Calculated properties

Q: What does HSE06 give for interstitial Li complexed with Ti replacing Hf in baddeleyite-type HfO₂ (charge -1, spin 1, about C1 symmetry, nucleus: Li with 5 O at 1.88 to 2.14 Å, 1 Ti at 2.31 Å and 1 Hf at 2.67 Å, part of the defect, 2.31 Å from the atom with the most spin)?
A: The ⁷Li principal hyperfine coupling constant of smallest magnitude is 6.52 MHz, the ⁷Li principal hyperfine coupling constant of intermediate magnitude is 6.58 MHz and the largest-magnitude principal value of the ⁷Li hyperfine tensor is 14.6 MHz.

Task: estimate the HSE06 result for Si replacing Ga complexed with Li replacing Ga in monoclinic Ga₂O₃ (charge 0, spin 1/2, on the Ga site with 4 O at a mean 1.84 Å and the Ga site with 4 O at a mean 1.84 Å, about C1 symmetry, nucleus: Li with 4 O at 1.86 to 1.99 Å, part of the defect, 1.99 Å from the atom with the most spin).
Answer: ⁷Li principal hyperfine coupling constant of smallest magnitude 2.38 MHz, ⁷Li principal hyperfine coupling constant of intermediate magnitude -5.28 MHz and largest-magnitude principal value of the ⁷Li hyperfine tensor -6.11 MHz

Task: estimate the HSE06 result for Zn on the Ga site complexed with Li replacing Zn in InGaZnO₄ [P2/m] (Ga and Zn ordered in rows, charge -1, spin 1/2, about C1 symmetry, nucleus: Li with 4 O at 1.95 to 1.99 Å, part of the defect, 1.95 Å from the atom with the most spin).
Answer: ⁷Li principal hyperfine coupling constant of smallest magnitude 2.33 MHz, ⁷Li principal hyperfine coupling constant of intermediate magnitude -5.98 MHz and largest-magnitude principal value of the ⁷Li hyperfine tensor -7.04 MHz